{"formula": "TiVI6", "sg": "P-31m", "case": "uniaxial [0001] strain of +0.5%", "xc": "PBE+D3(BJ)", "theoretical band gap [eV]": 0.0}
{"formula": "Ba3SrSi8", "sg": "Cmmm", "xc": "r²SCAN", "density of states within about 0.4 eV of the Fermi level [states/eV per atom]": 0.504}